DFT results

crystal	space group	theory	formation energy [eV/atom]
Ni2LiSi2	P4/nmm	DFT-r2SCAN	-0.4